{"formula": "wurtzite ZnO", "case": "Zn-S pair (Znᵢ–S_O), charge +2", "xc": "r2SCAN meta-GGA", "remark": "such values missed their lab check, which had only other elements", "initial-state shift in Zn 2p core-electron binding energy (ΔCEBE) from its perfect-crystal value, for a single atom 1.2 Å from the defect center [eV]": 2.62, "Zn 2p ΔBE (initial state, defective minus perfect crystal, 2-atom average at 2.1 Å from the defect center) [eV]": 2.07, "initial-state shift in Zn 2p core-electron binding energy (ΔCEBE) from its perfect-crystal value, for a single atom 2.7 Å from the defect center [eV]": 1.44, "initial-state Zn 2p core-level binding-energy shift relative to the perfect crystal (single atom 3.0 Å from the defect center, lower value of the 2 inequivalent sites at that distance) [eV]": 1.23, "initial-state ΔEB(Zn 2p) w.r.t. perfect crystal (one atom at r = 3.0 Å from defect center, higher-valued of 2 site types at this r) [eV]": 1.62, "initial-state shift in Zn 2p core-electron binding energy (ΔCEBE) from its perfect-crystal value, for a single atom 3.2 Å from the defect center [eV]": 1.22}